Simulation summary

- fourth transition state in the aqueous cleavage of the Si-N bond of SiF3-NHSi(NH2)3 (a cluster model of silicon nitride) by acid hydrolysis with H3O⁺, 3 further explicit waters, etchant at 1 mol/L, associative path; at this point: Si-N breaks: ωB97M-V/SMD//B3LYP-D4 Si–N(leaving group) Wiberg bond index 0.26, IAO atomic charge at the Si centre 2.04 e, intrinsic atomic orbital (IAO) charge of the departing nitrogen -0.98 e
- the first intermediate in the aqueous cleavage of the Si-N bond of Si(NH2)2(OH)-NHSiH3 (a cluster model of silicon nitride) by H3PO4, 2 further explicit waters, etchant at 1 mol/L, associative path; at this point: adduct: ωB97M-V/SMD//B3LYP-D4 Si–N(leaving group) Wiberg bond index 0.82, IAO atomic charge at the Si centre 1.79 e, intrinsic atomic orbital (IAO) charge of the departing nitrogen -1.18 e
- the first intermediate in the aqueous cleavage of the Si-N bond of Si(OSiH3)3-NHSiH3 (a cluster model of silicon oxynitride) by water (helped by NH3), 3 further explicit waters, etchant at 1 mol/L, associative path; at this point: adduct: ωB97M-V/SMD//B3LYP-D4 Si–N(leaving group) Wiberg bond index 0.78, IAO atomic charge at the Si centre 1.81 e, intrinsic atomic orbital (IAO) charge of the departing nitrogen -1.17 e
- reaction intermediate of Si-N bond cleavage by OH⁻ ions in water for SiF3-N(SiH3)2, a molecular cluster model of silicon nitride, no further explicit waters, etchant at 1 mol/L, associative path; at this point: adduct: ωB97M-V/SMD//B3LYP-D4 Si–N(leaving group) Wiberg bond index 0.70, IAO atomic charge at the Si centre 1.95 e, intrinsic atomic orbital (IAO) charge of the departing nitrogen -1.34 e, WBI(Si–O, new bond) 0.71
- the third transition state in the aqueous cleavage of the Si-N bond of Si(NH2)2(OH)-N(SiH3)2 (a cluster model of silicon nitride) by F⁻ with NH4⁺, 3 further explicit waters, etchant at 1 mol/L, its parts already together, associative path; at this point: Si-O forms and H transfer: ωB97M-V/SMD//B3LYP-D4 Si–N(leaving group) Wiberg bond index 0.68, IAO atomic charge at the Si centre 1.81 e, intrinsic atomic orbital (IAO) charge of the departing nitrogen -1.34 e, Wiberg bond index (WBI) for the incipient Si–O bond 0.12
- transition state 1 of the Si(NH2)2(OH)-NHSiH3 + HF2⁻ reaction in water (Si-N cleavage, silicon nitride cluster model), 6 further explicit waters, etchant at 1 mol/L, associative path; at this point: Si-F forms: ωB97M-V/SMD//B3LYP-D4 Si–N(leaving group) Wiberg bond index 0.81, IAO atomic charge at the Si centre 1.80 e, intrinsic atomic orbital (IAO) charge of the departing nitrogen -1.18 e, Wiberg bond index (WBI) for the incipient Si–F bond 0.16
- the second intermediate in the aqueous cleavage of the Si-N bond of Si(OH)3-NHSi(OH)3 (a cluster model of silicon nitride) by F⁻ with NH4⁺, 3 further explicit waters, etchant at 1 mol/L, its parts already together, associative path; at this point: adduct: ωB97M-V/SMD//B3LYP-D4 Si–N(leaving group) Wiberg bond index 0.41, IAO atomic charge at the Si centre 1.90 e, intrinsic atomic orbital (IAO) charge of the departing nitrogen -0.97 e, WBI(Si–F, new bond) 0.52
- first intermediate in the aqueous cleavage of the Si-N bond of Si(OH)3-NHSi(OH)3 (a cluster model of silicon nitride) by HF2⁻ with NH4⁺, 3 further explicit waters, etchant at 1 mol/L, its parts already together, associative path; at this point: adduct: ωB97M-V/SMD//B3LYP-D4 Si–N(leaving group) Wiberg bond index 0.73, IAO atomic charge at the Si centre 1.87 e, intrinsic atomic orbital (IAO) charge of the departing nitrogen -1.22 e, WBI(Si–F, new bond) 0.49
- the second intermediate in the aqueous cleavage of the Si-N bond of Si(NH2)(OH)2-NH2 (a cluster model of silicon nitride) by H2PO4⁻, 3 further explicit waters, etchant at 1 mol/L, associative path; at this point: adduct: ωB97M-V/SMD//B3LYP-D4 Si–N(leaving group) Wiberg bond index 0.40, IAO atomic charge at the Si centre 1.81 e, intrinsic atomic orbital (IAO) charge of the departing nitrogen -0.77 e
- fourth transition state in the aqueous cleavage of the Si-N bond of Si(NH2)2(OH)-NH2 (a cluster model of silicon nitride) by acid hydrolysis with H3O⁺, 3 further explicit waters, etchant at 1 mol/L, associative path; at this point: Si-N breaks: ωB97M-V/SMD//B3LYP-D4 Si–N(leaving group) Wiberg bond index 0.08, IAO atomic charge at the Si centre 1.87 e, intrinsic atomic orbital (IAO) charge of the departing nitrogen -0.86 e
- first intermediate on the aqueous Si–N cleavage pathway for NH3-assisted water attack on the silicon nitride cluster Si(NHSiH3)(NH2)2-NH2, 3 further explicit waters, etchant at 1 mol/L, associative path; at this point: adduct: ωB97M-V/SMD//B3LYP-D4 Si–N(leaving group) Wiberg bond index 0.58, IAO atomic charge at the Si centre 1.70 e, intrinsic atomic orbital (IAO) charge of the departing nitrogen -0.98 e, WBI(Si–O, new bond) 0.47
- the first transition state in the aqueous cleavage of the Si-N bond of Si(CH3)3-NHSiH3 (a cluster model of SiCN) by F⁻ with NH4⁺, 3 further explicit waters, etchant at 1 mol/L, its parts already together, associative path; at this point: Si-F forms: ωB97M-V/SMD//B3LYP-D4 Si–N(leaving group) Wiberg bond index 0.53, IAO atomic charge at the Si centre 1.48 e, intrinsic atomic orbital (IAO) charge of the departing nitrogen -0.95 e, Wiberg bond index (WBI) for the incipient Si–F bond 0.12